Simulation summary

Crystal & Symmetry & Functional & Result \\
\hline
tetragonal Ti4HfC4 & I4/m, no. 87 & r2SCAN & density 6.535 g/cm³; mean distance to the nearest neighbour 2.101 Å; lattice constant a 7.026 Å; lattice constant c 4.303 Å; mean distance from the Hf site to its 4 nearest neighbours 2.244 Å \\
monoclinic Bi4Te4SeS & P2/m, no. 10 & r2SCAN+rVV10 & density 7.463 g/cm³; mean distance to the nearest neighbour 3.033 Å; lattice constant a 7.411 Å; lattice constant b 4.280 Å; lattice constant c 10.52 Å; β of the conventional cell 103.5 ° \\
rhombohedral LaSeF & R-3m, no. 166 & r2SCAN & density 5.206 g/cm³; mean distance to the nearest neighbour 2.746 Å; lattice constant a 4.324 Å; lattice constant c 28.00 Å; mean distance from the Se site to its 4 nearest neighbours 2.997 Å \\
trigonal Ca2H2O2ClBr & P3m1, no. 156 & HSE06 & density 2.823 g/cm³; mean distance to the nearest neighbour 1.762 Å; lattice constant a 3.900 Å; lattice constant c 10.25 Å; mean distance from the Ca site to its 3 nearest neighbours 2.345 Å \\
YNi4Ga & Cmmm & r2SCAN & density 7.903 g/cm³; mean distance to the nearest neighbour 2.493 Å; lattice constant a 4.953 Å; lattice constant b 8.399 Å; lattice constant c 3.974 Å; mean distance from the Ga site to its 8 nearest neighbours 2.441 Å \\
monoclinic CuGaTeSe & Cc, no. 9 & r2SCAN & density 5.762 g/cm³; mean distance to the nearest neighbour 2.463 Å; lattice constant a 8.232 Å; lattice constant b 8.233 Å; lattice constant c 7.060 Å; β of the conventional cell 125.0 ° \\
tetragonal CdAu2Zn & P4/mmm, no. 123 & r2SCAN & density 13.72 g/cm³; mean distance to the nearest neighbour 2.845 Å; lattice constant a 4.329 Å; lattice constant c 3.691 Å; mean distance from the Cd site to its 12 nearest neighbours 2.917 Å \\
monoclinic La2NiIr & Cm, no. 8 & r2SCAN & density 7.827 g/cm³; mean distance to the nearest neighbour 2.738 Å; mean distance from Ir to its 3 nearest neighbours 2.407 Å; mean distance from Ni to its 3 nearest neighbours 2.407 Å \\